Q: What does LDA give for a Hg atom occupying an In lattice site in wurtzite indium(III) arsenide (space group #186) (1 out of 18) (remark: doubtful: it includes the strain energy of another functional's geometry)?
A: The energy of substitution is 1.1 eV.

Q: What does HSE06 give for orthorhombic KHg2AlS4(100) (space group #23) (12.8 Å thick layer)?
A: The electron affinity is 3.6 eV.

Task: estimate the GGA-PBEsol result for a Bi atom occupying a Sn lattice site (site 1 of 3) in orthorhombic Sn3Ge5 (space group #25) (1 out of 12).
Answer: energy of substitution 0.8 eV

Q: What does HISS give for tetragonal lithia(001) (space group #136) (4.6 Å thick layer)?
A: The ionization energy is 6.2 eV.

Task: estimate the r²SCAN result for a Sn atom occupying a Pt lattice site in L1₁-ordered PtCu (1 out of 16).
Answer: N(E) within ~0.4 eV of EF 0.468 states/eV per atom

Task: estimate the vdW-DF-cx result for an Ag atom occupying a Ni lattice site in tetragonal Ti2Pt2NiCuAl2 (space group #115) (1 out of 4) (remark: doubtful: it includes the strain energy of another functional's geometry).
Answer: energy of substitution 0.9 eV

Q: What does HSE06 give for Ag substituting for As in Cu3AsSe4 (space group I-42m) (1 in 4)?
A: The N(E) within ~0.4 eV of EF is 0.286 states/eV per atom.

Task: estimate the LDA result for rhombohedral Sc2SbS(11-20) (space group #160) (7.4 Å thick layer).
Answer: computed band gap 0.0 eV

Task: estimate the vdW-DF3-opt2 result for orthorhombic SiSn (space group #44).
Answer: computed electronic gap between occupied and empty levels 0.086 eV

Task: estimate the r²SCAN result for a Re atom occupying a Cd lattice site in greenockite (cadmium(II) sulfide) (1 out of 18) (remark: doubtful).
Answer: energy of substitution 4.4 eV

Q: What does r²SCAN give for trigonal ScHfN (space group #156)?
A: The N(E) within ~0.4 eV of EF is 0.659 states/eV per atom.

Task: estimate the mBEEF result for monoclinic LiRuO3(001) (space group #11) (7.1 Å thick layer).
Answer: workfunction 6.2 eV

Q: What does GGA-PBEsol give for orthorhombic AgBi3O4Br2(110) (space group #38) (3.9 Å thick layer)?
A: The ionization energy is 6.1 eV.

Task: estimate the HSEsol result for a Sc atom occupying a Ru lattice site in CsCl-type ruthenium monosilicide (space group #221) (1 out of 16).
Answer: N(E) within ~0.4 eV of EF 0.215 states/eV per atom

Task: estimate the GGA-PBEsol result for neutral interstitial Sb in monoclinic GeBiSbTe4 (space group #3) (28-site supercell, all Δμ = 0 relative to the elemental phases).
Answer: formation enthalpy -0.2 eV

Q: What does vdW-DF3-opt1 give for tetragonal MgZr(101) (space group #129) (8.7 Å thick layer)?
A: The computed band gap is 0.0 eV.

Q: What does GGA-PBEsol give for trigonal NaLiTeF6 (space group #149) (remark: doubtful)?
A: The birefringence n∥ − n⊥ relative to the optic axis is -0.033.

Task: estimate the MACE-MPA-0 (machine-learned potential) result for tetragonal Ti5Cu2Ni (space group #139) (remark: doubtful: the cell and its end members may not have kept one structure).
Answer: mixing enthalpy with respect to Im-3m Ti5Ni3 and Im-3m Ti5Cu3 -2.386 meV/atom

Q: What does r²SCAN give for a slab model of the (11-20) surface of InGaTe (ca. 8 Å thick)?
A: The workfunction is 3.9 eV.

Q: What does r²SCAN give for the (11-20) surface of LiBaAlF6 (space group P312) (7.7 Å film)?
A: The ionization energy is 8.0 eV.

Q: What does HSE06 give for a slab model of the (0001) surface of Mn2Ga2Si (thickness: approx. 10 Å, indexing: ordered cell)?
A: The N(E) within ~0.2 eV of EF is 0.482 states/eV per atom, the spin polarisation in the vicinity of the Fermi level is 6.41 % and the largest on-site spin moment is 3.600 μ_B.

Q: What does GGA-PBEsol give for the neutral Se vacancy (site 2 of 2) in triclinic Y6GeP2Se3 (space group #2) (36-site supercell, all Δμ = 0 relative to the elemental phases) (remark: doubtful: it relaxed to a cell whose proportions differ from the given one's by over 8%)?
A: The formation enthalpy is 4.3 eV.

Task: estimate the MS-B86bl result for a Sn atom occupying a Pd lattice site in B2 PdIn (1 out of 16) (remark: doubtful: it includes the strain energy of another functional's geometry).
Answer: energy of substitution 2.4 eV

Task: estimate the AK13 result for tetragonal Cu2ZnO4 (space group #141) (remark: not the ground state).
Answer: largest on-site spin moment 0.919 μ_B